Calculated properties

We ran r²SCAN on ZnCo2N2 (C2/m) and found that its E_form is 0.27 eV/atom.
We ran PBE0 on Hf₇CuSr₁₆O₃₂ (#10) and found that its E_form is -3.06 eV/atom.
When ScCuBaSe₃ (#63) is calculated with HSE, the E_form is -1.72 eV/atom.
We ran r²SCAN on W₆KTe₈ (#148) and found that its E_form is -0.17 eV/atom.
We ran GGA-PBEsol on KLaTh2Te4 (R-3m) and found that its E_form is -1.24 eV/atom.
We ran r²SCAN on Al₄Hf₁₂C₉ (#162) and found that its E_form is -0.84 eV/atom.
When Sc7Hg4B12 (R-3m) is calculated with r²SCAN, the E_form is -0.73 eV/atom.
We ran r²SCANh on Al₂AuPtPdHf₃Sb (#156) and found that its E_form is -0.87 eV/atom.
We ran r²SCAN+rVV10 on VO₂Br (#11) and found that its E_form is -2.01 eV/atom.
We ran r²SCAN+rVV10 on TaBaF₇ (#205) and found that its E_form is -3.91 eV/atom.
We ran r²SCAN+U+rVV10 on Fe₉O₁₀ (#2) and found that its E_form is -1.48 eV/atom.
We ran r²SCAN on Pd₂Ni₉B₁₀ (#221) and found that its E_form is -0.17 eV/atom.
When Sc₃GeS₂ (#139) is calculated with r²SCAN, the E_form is -1.73 eV/atom.
When BeCd₃S₈ (#146) is calculated with r²SCAN, the E_form is -0.47 eV/atom.
We ran r²SCAN on InAu₆Pd (#139) and found that its E_form is -0.16 eV/atom.
We ran r²SCAN on Ni7Al6Si2 (R-3m) and found that its E_form is -0.60 eV/atom.
We ran r²SCAN on TlFeNi₂ (#129) and found that its E_form is 0.15 eV/atom.
When Bi₃NiY₂LaSrS (#160) is calculated with r²SCAN+rVV10, the E_form is -1.27 eV/atom.
We ran r²SCAN+rVV10 on BeSiP₂ (#33) and found that its E_form is -0.44 eV/atom.
When strontium sulphate (SrSO₄) (#88) is calculated with HSE, the E_form is -2.28 eV/atom. Experiment gives SrSO4 (Pnma) a formation enthalpy of -1453.1 kJ/mol (298 K).
We ran PBE0 on Li10SrLa4Al4SiO20 (Cm) and found that its E_form is -2.85 eV/atom.
We ran r²SCAN on Bi₂PbSr₂Si₃O₁₂ (#2) and found that its E_form is -2.54 eV/atom.
When KZr5N5 (P4/nmm) is calculated with r²SCAN+rVV10, the E_form is -1.66 eV/atom.
We ran r²SCAN on AlCoMo₄Ti₂ (#166) and found that its E_form is -0.17 eV/atom.